{"compound": "Hf2TaRu5B2", "space_group": "P4/mbm", "method": "DFT (r2SCAN)", "ρλ figure of merit along the worst transport axis [×10⁻¹⁶ Ω m²]": 28.4}
{"compound": "Ni2RuRh5", "space_group": "I4/mmm", "method": "DFT (r2SCAN)", "ε″ (interband, 3 eV)": 17, "ε″ (interband, 5 eV)": 4.6}
{"compound": "K2NpHfO6", "space_group": "Fm-3m", "method": "r²SCAN shifted to the HSE06 gap", "direct absorption onset at α = 10 μm⁻¹ [eV]": 4.33, "α at 589 nm (direct transitions only) [per μm]": 0.00, "photovoltaic efficiency limit of a 0.5 μm film from direct optical transitions [%]": 0.0}
{"compound": "Cu2Au4GaSb", "space_group": "R-3m", "method": "DFT (r2SCAN)", "V_zz at the Cu nucleus [×10²¹ V/m²]": 1.77, "quadrupole asymmetry parameter for copper": 0.00, "size of the Cu NMR quadrupolar coupling C_Q [MHz]": 9.40, "highest pure quadrupole resonance frequency of copper [MHz]": 4.70, "V_zz at the Ga nucleus [×10²¹ V/m²]": 1.98, "quadrupole asymmetry parameter for gallium": 0.00}
{"compound": "SrCoPdGe2", "space_group": "I-4m2", "method": "DFT (r2SCAN)", "largest magnetic moment from the spin density integrated over an atomic sphere [Bohr magnetons]": 1.58}
{"compound": "MgHf5", "space_group": "P-62m", "method": "DFT (r2SCAN)", "optical absorption per unit volume of a small spherical particle in water between 400 and 700 nm [μm²/μm³]": 14, "optical absorption per unit volume of a small spherical particle in water between 700 and 1350 nm [μm²/μm³]": 4.5}
{"compound": "SbSeI", "space_group": "Pnma", "method": "r²SCAN+rVV10", "average Bader charge of Sb [e]": 1.02, "average Bader charge of Se [e]": -0.60, "average Bader charge of I [e]": -0.42}
{"compound": "Ca3Pd7Bi4", "space_group": "C2/m", "method": "DFT (r2SCAN)", "Pd 4d orbital occupancy per atom": 9.5, "occupied Pd 4d band center relative to the Fermi level [eV]": -2.84, "Bi 6s orbital occupancy per atom": 1.8, "occupied Bi 6s band center relative to the Fermi level [eV]": -11.33, "Bi 6p orbital occupancy per atom": 3.6, "occupied Bi 6p band center relative to the Fermi level [eV]": -3.26}